Calculated properties

Task: estimate the r2SCAN+rVV10 result for NiSe [P4/nmm].
Answer: max. atomic moment 0.74 Bohr magnetons, magnetization 0.00 T, Fermi-level spin polarization magnitude 0.00 % and energy by which FM order is favored over the best competing order -19 meV per magnetic atom

Q: What does r2SCAN+rVV10 give for KTaO2 [P63/mmc]?
A: The magnetization M is 0.00 μB per atom.

Q: What does r2SCAN+rVV10 give for Ti2AsF [Cmcm] (remark: the magnetic order is undecided)?
A: The magnetization M is 0.00 μB per atom.

Task: estimate the r2SCAN result for NiAl3Ge3 [P-3m1].
Answer: V/N 19.1 Å3/atom

Task: estimate the r2SCAN result for LuThO3F [R-3m].
Answer: V/N 13.6 Å3/atom

Q: What does r2SCAN+rVV10 give for In2Sn2S5 [C2/m]?
A: The density is 4.58 g/cm^3, the E_hull (compound itself excluded from the hull) is 47 meV/atom and the cohesive energy (E_coh) is 3.68 eV/atom.

Q: What does r2SCAN give for Mg2WFe [P4/nmm]?
A: The V/N is 17.9 Å3/atom.

Q: What does vdW-DF-cx give for NaZnBi [F-43m]?
A: The V/N is 25.2 Å3/atom.

Q: What does r2SCAN give for ordered W0.5Mo0.5N2 [C2]?
A: The calculated band gap E_g is 0.00 eV.

Q: What does r2SCAN give for LaGaO3 [P21/m]?
A: The magnetization M is 0.00 μB per atom.

Task: estimate the r2SCAN result for TiSi2N4 [P63/mmc].
Answer: magnetization M 0.00 μB per atom

Task: estimate the r2SCANh result for MgBeSe2 [I-42d].
Answer: V/N 21.3 Å3/atom

Task: estimate the r2SCAN+rVV10 result for MgGaAt5 [P-1].
Answer: density 6.67 g/cm^3 and E_hull (compound itself excluded from the hull) 10 meV/atom

Task: estimate the r2SCAN result for Fe2Be15Al2 [R-3m].
Answer: formation enthalpy -0.12 eV/atom

Q: What does r2SCAN give for CaFe4As12 [Im-3]?
A: The max. atomic moment is 0.89 Bohr magnetons, the magnetization is 0.00 T, the Fermi-level spin polarization magnitude is 0.00 % and the energy by which FM order is favored over the best competing order is -5 meV per magnetic atom.

Q: What does r2SCAN give for SrC2 [C2/c]?
A: The formation enthalpy is -0.04 eV/atom.
As measured, SrC2 (tetragonal, I4/mmm) has a formation enthalpy of -84 kJ/mol.

Q: What does r2SCAN give for WFe7C [I-4m2]?
A: The shear modulus μ is 88 GPa and the Young's modulus is 229 GPa.

Task: estimate the PBEsol result for NbMnBe2 [R-3m].
Answer: magnetization M 0.00 μB per atom

Q: What does r2SCAN give for LiScO2 [I41/amd]?
A: The V/N is 10.1 Å3/atom.

Task: estimate the r2SCAN result for CrSb2O4 [P42/mbc].
Answer: V/N 14.1 Å3/atom

Task: estimate the r2SCAN+rVV10 result for HfO(NO3)2 [P21/m] (no spin).
Answer: V/N 14.1 Å3/atom

Q: What does r2SCAN+rVV10 give for GeC [C2/m]?
A: The density is 4.37 g/cm^3, the E_hull (compound itself excluded from the hull) is 78 meV/atom, the cohesive energy (E_coh) is 5.81 eV/atom and the DOS at the Fermi level is 0.06 per eV per atom.

Task: estimate the r2SCAN result for BaZnGe3 [Pnma].
Answer: magnetization M 0.00 μB per atom

Task: estimate the r2SCAN result for the (01-11) surface of NbCr2C2 [P-3m1].
Answer: work function 3.93 eV